Computed values

[G₀W₀@r²SCAN (with r²SCAN's spin-orbit coupling added)] layered LiNbO₂: calculated spin-orbit-corrected G0W0 minimum direct gap = 2.38 eV, calculated ΔEg (direct minus fundamental, SOC-corrected G0W0) = 0.00 eV